Simulation summary

According to DFT-r2SCAN, Ga2Al2N3As in Cm has a volume of 14 A^3/atom.